First-principles data

## ScGaAl3As5 [Imm2]
B1WC results
calculated direct gap Eg,dir: 1.954 eV

## TlGaSSe [C2/m], +1.5% uniaxial strain along [100]
rVV10 results
calculated direct gap Eg,dir: 0.452 eV